We ran r2SCAN+D4 on Mg4CuSi (I422) and found that its mean density of states in a window of roughly ±0.2 eV centred on EF is 0.331 states/eV per atom.
When orthorhombic Ag2HgSiSe4 (Pmn2_1) is calculated with DFT-LDA, the volume per atom is 24.4 Å3/atom.
We ran MACE-MPA-0 (machine-learned potential) on IrNiSi (P42/mmc) and found that its elastic tensor component C44 is 63.40 GPa, its νH is 0.342, its polycrystalline P-wave velocity is 5.030 km/s, its polycrystalline transverse sound velocity is 2.466 km/s and its θD from the mean sound velocity is 343.5 K.
We ran HSE06 hybrid DFT on tetragonal Hf-W-Ru compound Hf2WRu (P4/mmm) and found that its computed energy band gap is 0.00 eV.
When tetragonal Au4BP (P4/mmm) is calculated with HSEsol, the mean density of states in a window of roughly ±0.2 eV centred on EF is 0.377 states/eV per atom.
We ran DFT (PBEsol) on SnSi4C (Imm2) (at 4 GPa) and found that its frequency of the lowest Γ-point optical mode (negative values denote imaginary frequencies) is 77.00 cm-1.
When cubic Zr-Ir-Pd-Al compound ZrIrPdAl (F-43m) is calculated with rev-vdW-DF2 (remark: doubtful: it includes the strain energy of another functional's geometry), the formation energy from the elements is -0.82 eV per atom.
We ran PET-OMat-S (machine-learned potential) on monoclinic potassium thallium gallium selenide (K2TlGaSe6) (Cm) and found that its formation energy from the elements is -0.49 eV per atom.